According to DFT (r2SCAN), RbHIF7 (space group P-1) has a G-modulus of 7.7 GPa, an elastic modulus of 20.0 GPa, a Poisson's ratio of 0.31, a theoretical density of 3.85 g/cm³, a bulk modulus −V(∂P/∂V) of 16.9 GPa and a universal anisotropy index (5G_V/G_R + K_V/K_R − 6) of 0.47.
According to DFT (r2SCAN), CsHPO3F (space group P-1) has a G-modulus of 6.5 GPa, an elastic modulus of 17.3 GPa, a Poisson's ratio of 0.33, a theoretical density of 3.38 g/cm³, a bulk modulus −V(∂P/∂V) of 15.6 GPa and a universal anisotropy index (5G_V/G_R + K_V/K_R − 6) of 1.2.
At the DFT (r2SCAN) level, SrYIrO6 (strontium yttrium iridium oxide) (space group P-31c) shows a G-modulus of 37.3 GPa, an elastic modulus of 97.4 GPa, a Poisson's ratio of 0.31, a theoretical density of 5.69 g/cm³, a bulk modulus −V(∂P/∂V) of 71.1 GPa and a universal anisotropy index (5G_V/G_R + K_V/K_R − 6) of 1.2.
At the DFT (r2SCAN) level, Ta3Nb4Au2 intermetallic (space group C2/m) shows a G-modulus of 63.3 GPa, an elastic modulus of 171 GPa, a Poisson's ratio of 0.35, a theoretical density of 13.6 g/cm³, a bulk modulus −V(∂P/∂V) of 193 GPa and a universal anisotropy index (5G_V/G_R + K_V/K_R − 6) of 0.42.